| Compound | Space group | Case | Functional | Remark | Result |
|---|---|---|---|---|---|
| trigonal yttrium oxyfluoride | - | Mg$_\text{i}$ center, in the growth that favours it most, with chemical potentials relative to the elements of 0 eV for Mg | r²SCAN with HSE06 band edges | a lower state may be missing; not checked against measurements | defect formation energy ΔH$_D$,q (q = +2, E$_F$ = E$_V$) -6.25 eV; formation energy (E$_F$ = E$_g$/2) 0.39 eV |
| a free-standing (110) film of 8 cation layers cut from monoclinic (P21/c) HfO2 | - | with 1 × (3 O replaced by 2 N) on each face per 38 Å² cell | one-shot HSE06 on r²SCAN+rVV10 orbitals and geometries | this method missed its lab check; the k-mesh can miss a band edge | bulk-referenced ionization potential (average of the two surfaces) 7.00 eV |
| the reaction MoCl2* → MoCl* + Cl* on Mo/N-terminated β-Mo2N(001) | - | - | harmonic transition-state theory on rev-vdW-DF2 | this method missed its lab check on barriers | log10 k$_{fwd}$ (s⁻¹) at 200 °C 6.4; log10 k$_{fwd}$ (s⁻¹) at 300 °C 7.5; log10 k$_{fwd}$ (s⁻¹) at 400 °C 8.4; log10 of the reverse rate constant in s⁻¹ at 300 °C, per site at unit coverages 9.1 |
| amorphous InGaZnO$_4$ quenched at 270 K/ps | - | Zn atom (bonded to 4 O at 1.93 to 2.04 Å), defect-free, quenched sample 1 | LAK on r²SCAN geometries | such values missed their lab check; a learned potential made the glass | ⁶⁷Zn C_Q -23.2 MHz |
| amorphous Si3N4 with 4.3 NH2 and 4.3 NH per nm² | - | reaction [C6H4N3]* + MoO2Cl2 → Cl* + [C6H4N3]MoO2Cl at a full inhibitor layer of benzotriazole (bound by benzotriazole + NH2* → C6H4N3* + NH3; 3.4 per nm²), 1.16 nm² cell, gas at 10 Pa | transition-state theory on optB88-vdW//r²SCAN+rVV10 | not checked against measurements; its edge-sharing tetrahedra may be unusually reactive; one patch of a glass that a learned potential made; the slab has a lower form; with estimated vibrations | log10 of the rate coefficient for desorption of the gaseous product in s⁻¹ at 400 °C 13.0 |
| hydrolytic cleavage of the Si-O bond in aqueous Si(CH$_3$)$_2$F-OSiH$_3$ (a cluster representing a low-k OSG dielectric) | - | 3 further explicit waters, in pure water, associative path | r²SCAN-D4/SMD//B3LYP-D4 | this method missed its lab check; in ωB97M-V/SMD it lies below a neighboring minimum, so is no barrier from that side | G$_{rel}$ of transition state 2 (H transfer and Si–O bond rupture, 25 °C, zero at the isolated reactants) 81.2 kJ mol⁻¹ |
| bare copper(111) | - | inhibitor layer of 1-hexyne (bound by BuCCH → C6H9* + ½ H2), 1.48 nm² cell, 0.7 molecules per nm² | r²SCAN+rVV10 | - | mean C-Cu bond length to the surface 2.08 Å; mean Q$_{Bader}$ of a molecule's largest adsorbed fragment -0.49 e; supercell dipole moment change from the uninhibited surface, positive when the positive end points to the vacuum 0.53 e Å |
| layered Ruddlesden-Popper perovskite Ba$_3$Zr$_2$O$_7$ | - | (001) film at +2% biaxial strain, space group Cmcm | LDA | not checked against measurements; its symmetry isn't settled | energy cost of straining the stress-free cell 127.8 meV per formula unit; average in-plane normal stress (positive in tension) 5.3 GPa |
| clean (0001) surface of cobalt | - | surface Co atom (bonded to 9 Co, and to S of the adsorbate; level with the adsorbate-free surface's top heavy atom) beside reacted thiophene (rearranged), coverage 1.19 per nm² | r²SCAN ΔSCF on r²SCAN+rVV10 geometries | its lab check passed, but had no case like this; other products may be lower; about the mean of a spin-split line | binding energy offset of the cobalt 2p3/2 photoemission peak from the substrate's own peak -0.03 eV; initial-state term of ΔE$_B$(Co 2p3/2) relative to the substrate line -0.10 eV; final-state (screening) contribution to the Co 2p3/2 binding energy shift from the substrate line 0.07 eV |
| gas-phase reaction TeH(tBu) → TeH2 + Me2C=CH2 | - | - | CCSD(T)//PBE0-D3(BJ) | not checked against measurements; a large T1 diagnostic | one-step activation enthalpy at 298 K 192.0 kJ mol⁻¹ |
| bimolecular metathesis of gaseous Si(CH$_3$)$_3$(N(CH$_3$)$_2$) and Zn(C$_2$H$_5$)$_2$ to gaseous Si(CH$_2$CH$_3$)(CH$_3$)$_2$(N(CH$_3$)$_2$) and Zn(C$_2$H$_5$)(CH$_3$) | - | - | r²SCAN-D4//ωB97X-D3(BJ) | not checked against measurements | heat of reaction ΔH at 298 K -9.7 kJ mol⁻¹ |
| orthorhombic TaRuSi | Ima2 | r2SCAN structure, axes c < a < b | LAK | - | ballistic conductance per unit area across the (001) plane 0.164 ×10¹⁵ S/m²; ballistic conductance per unit area across the (100) plane 0.446 ×10¹⁵ S/m²; ballistic conductance per unit area across the (010) plane 0.177 ×10¹⁵ S/m²; ballistic conductance per unit area across the (110) plane 0.390 ×10¹⁵ S/m²; ballistic conductance per unit area across the (101) plane 0.323 ×10¹⁵ S/m²; ballistic conductance per unit area across the (011) plane 0.177 ×10¹⁵ S/m² |
| AlMe2Cl adsorbed on bare zinc-blende ZnS(110) | - | coverage 0.82 per nm², intact | ωB97M-V//r²SCAN+rVV10 | the same calculation in r2SCAN+rVV10 missed its lab check; counts from the monomer, though the vapour can be largely dimers | ΔE$_{ads}$ (negative means binding) -1.61 eV |
| reaction Ru(CO)$_2$(g) + e⁻ → Ru(CO)⁺(g) + CO(g) + 2e⁻ | - | - | PBE0-D3(BJ)//ωB97X-D3(BJ) | not checked against measurements | E$_{th}$ (thermochemical, 0 K) 9.44 eV |
| elementary step HN(CH$_3$)$_2$* + * → CH$_3$NHCH$_2$* + H* on W(110) | - | - | harmonic transition-state theory on r²SCAN+rVV10//rev-vdW-DF2 | the same calculation in rev-vdW-DF2 missed its lab check on barriers | log10 k$_{fwd}$ (s⁻¹) at 200 °C 7.5; log10 k$_{fwd}$ (s⁻¹) at 300 °C 8.3; log10 k$_{fwd}$ (s⁻¹) at 400 °C 8.9; log10 of the reverse rate constant in s⁻¹ at 300 °C, per site at unit coverages -0.6; reactive sticking coefficient at 300 °C (log10) 0.0 |
| cubic Nb (niobium metal) | Im$\bar{3}$m | in shear on (123) along [11-1], other stresses relaxed | r²SCAN | the structure may change to another form before the highest stress | stored elastic energy under 1.92% shear deformation 0.5 meV per atom; stored elastic energy under 2.4% shear deformation 0.7 meV per atom; stored elastic energy under 3.5% shear deformation 1.3 meV per atom; stored elastic energy under 7% shear deformation 6.7 meV per atom; stored elastic energy under 10.5% shear deformation 16.7 meV per atom; stored elastic energy under 14% shear deformation 32.1 meV per atom |